DFT results

| Compound | Space group | Theory | Remark | Result |
|---|---|---|---|---|
| Ta4GeC2P | P-6m2, No. 187 | r2SCAN meta-GGA | - | R(450 nm) 50 %; R(550 nm) 54 %; R(633 nm) 58 %; R(650 nm) 57 % |
| Ni14PdPt | Amm2, No. 38 | r2SCAN meta-GGA | - | closest Ni–Ni contact distance 2.44 angstrom; shortest Ni–Pt bond length 2.50 angstrom; shortest Ni–Pd bond length 2.51 angstrom |
| La3Cu3Ga8 | Immm, No. 71 | r2SCAN meta-GGA | - | absorptive part of the interband relative permittivity at 3 eV 16; absorptive part of the interband relative permittivity at 5 eV 8.4 |
| LiNpSe2 | R-3m, No. 166 | r²SCAN shifted to the HSE06 gap | - | computed absorption onset relative to the band gap 0.45 eV; absorption threshold for vertical transitions at α = 10 μm⁻¹ 1.73 eV; ideal PCE at 0.5 μm absorber thickness (direct transitions only) 19.9 % |
| Sc2Ir6P | Fm-3m, No. 225 | r2SCAN meta-GGA | - | volume per atom 15.5 A^3/atom |
| TlOsBr6 | C2/c, No. 15 | r²SCAN+rVV10 | - | compression modulus 14 GPa |
| Nb2V3Ni | R-3m | r2SCAN meta-GGA | - | absorptive part of the interband relative permittivity at 3 eV 18; absorptive part of the interband relative permittivity at 5 eV 13 |
| KAg2HfF8 | P-1, No. 2 | HSE06 hybrid DFT | - | max abs(m) in Ag atomic spheres 0.30 μ_B; max abs(m) in F atomic spheres 0.17 μ_B |
| Sc3Mg3Zn2 | R3m, No. 160 | r2SCAN meta-GGA | metallic, and in good metals electrons carry most of the heat | bulk-to-shear modulus ratio 1.66; longitudinal speed of sound 5.54 km/s; transverse sound velocity 3.20 km/s; average elastic wave velocity vm 3.56 km/s; Debye temperature θD 389 K; minimum lattice contribution to the thermal conductivity 0.90 W m-1 K-1 |
| Ag7Te5 | C2/m, No. 12 | r²SCAN+rVV10 | - | shortest Ag–Te bond length 2.75 angstrom |
| Rb3AmV2O8 | P-3m1, No. 164 | r2SCAN meta-GGA | - | shortest V–O bond length 1.65 angstrom; shortest Am–O bond length 2.33 angstrom; shortest Rb–O bond length 2.72 angstrom |
| YScAuIn | F-43m, No. 216 | r2SCAN meta-GGA | - | real part of the dielectric function at 633 nm 2.6; imaginary part of the dielectric function at 633 nm 13 |